DFT results

| formula | system | functional | remark | ΔE relative to the polar Pca2_1 film [meV per formula unit] |
|---|---|---|---|---|
| polar orthorhombic Hf₀.₅Zr₀.₅O₂ (space group 29) with a cation-site Ce fraction of 6.25% | ε_xx = ε_yy = +2% referred to the polar phase's (111) plane, this phase's own lowest-energy orientation, one SQS realization, Hf₁₅Zr₁₅Ce₂O₆₄ | DFT-LDA | not checked against measurements | 0.0 |